Relaxed structures from a DFT study of the aqueous cleavage of the Si-Si bond of SiF3-SiH2PH2 (a cluster model of phosphorus-doped silicon) by water; 3 further explicit waters

They can include metastable forms and fragments. Learned potentials proposed many of the starting structures.

The reactants' complex (3 F, 12 H, 4 O, 1 P and 2 Si atoms, singlet), relaxed in B3LYP-D4 in a continuum of water:
22
pbc="F F F"
F -0.842 3.338 -1.154
Si -0.071 1.944 -0.832
F -1.048 1.324 0.284
F 1.247 2.493 -0.093
Si 0.123 0.822 -2.859
P -1.492 -0.753 -3.078
O 1.532 0.397 2.568
O -0.601 -1.212 3.215
O 1.094 -0.25 -0.094
O -0.489 -2.291 0.699
H -0.067 1.819 -3.944
H 1.468 0.214 -2.981
H -2.549 0.139 -2.747
H -1.353 -1.267 -1.763
H 1.368 1.345 2.685
H 1.459 0.242 1.596
H -0.346 -1.812 3.931
H 0.173 -0.607 3.094
H 1.871 -0.597 -0.558
H 0.508 -1.033 0.09
H -1.376 -2.281 0.309
H -0.609 -1.976 1.63

The products' complex (3 F, 12 H, 4 O, 1 P and 2 Si atoms, singlet), relaxed in B3LYP-D4 in a continuum of water:
22
pbc="F F F"
F 1.941 -1.242 -3.446
Si 1.274 -0.621 -2.084
F 2.816 -0.269 -1.497
F -0.269 -1.014 -2.687
Si -2.472 0.079 0.438
P -1.59 -0.269 2.498
O 1.037 -1.616 -0.736
O 0.889 1.007 -1.982
O 1.526 -0.436 1.502
O 1.555 1.888 0.544
H -1.721 1.191 -0.194
H -2.267 -1.164 -0.345
H -2.558 -1.2 2.953
H -2.146 0.872 3.13
H 0.17 -2.052 -0.707
H 1.364 -0.988 0.65
H -0.02 1.22 -2.239
H -3.918 0.412 0.471
H 1.556 0.569 1.173
H 0.693 -0.515 2.034
H 1.289 1.712 -0.394
H 0.847 2.437 0.918

An intermediate (3 F, 12 H, 4 O, 1 P and 2 Si atoms, singlet), relaxed in B3LYP-D4 in a continuum of water:
22
pbc="F F F"
F -0.804 -2.111 0.186
Si 0.91 -1.839 0.282
F 1.127 -3.464 0.415
F 2.617 -1.609 0.344
Si 0.666 -0.438 2.149
P 1.296 1.653 1.493
O 0.86 -1.237 -1.3
O -0.97 0.396 -2.124
O -2.809 -0.471 -0.57
O -0.223 2.713 -1.319
H -0.734 -0.306 2.631
H 1.501 -0.895 3.295
H 2.683 1.377 1.377
H 1.373 2.255 2.776
H 1.729 -0.976 -1.644
H -0.695 1.336 -1.812
H -1.785 0.11 -1.567
H -0.228 -0.245 -1.843
H -3.529 -0.955 -1.004
H -2.221 -1.158 -0.187
H 0.205 2.555 -0.447
H -0.967 3.309 -1.131

The products' complex (3 F, 12 H, 4 O, 1 P and 2 Si atoms, singlet), relaxed in B3LYP-D4 in a continuum of water:
22
pbc="F F F"
F -0.722 -0.759 -1.377
Si -1.546 0.562 -1.696
F -1.411 0.816 -3.262
F -3.079 0.172 -1.495
Si -1.375 -1.002 2.327
P 0.29 -2.233 1.402
O 0.665 2.094 0.896
O -1.153 1.828 -0.846
O 2.367 0.188 0.076
O 1.746 0.684 -2.566
H -2.362 -1.82 3.076
H -0.756 -0.017 3.25
H -0.562 -3.145 0.726
H 0.501 -3.056 2.54
H -0.424 1.913 -0.119
H 0.364 1.916 1.8
H -2.078 -0.27 1.248
H 1.922 -0.64 0.341
H 2.178 0.285 -0.888
H 1.337 1.387 0.686
H 2.442 1.203 -2.998
H 1.655 -0.107 -3.12

An intermediate (3 F, 12 H, 4 O, 1 P and 2 Si atoms, singlet), relaxed in B3LYP-D4 in a continuum of water:
22
pbc="F F F"
F 0.764 -2.571 -0.66
Si 0.296 -1.996 0.876
F -0.034 -1.303 2.4
F 1.111 -3.223 1.6
Si -1.966 -1.993 0.292
P -2.473 0.034 -0.631
O 1.277 -0.592 0.549
O 0.929 1.69 1.592
O 0.47 2.673 -0.945
O 1.712 0.347 -1.763
H -2.876 -2.165 1.456
H -2.319 -3.019 -0.726
H -1.355 0.053 -1.509
H -1.83 0.795 0.382
H 1.126 0.286 1.08
H 1.485 -0.319 -0.429
H -0.47 2.725 -1.182
H 0.134 1.754 2.144
H 0.843 3.533 -1.198
H 0.71 2.167 0.756
H 1.263 1.216 -1.62
H 1.205 -0.093 -2.464
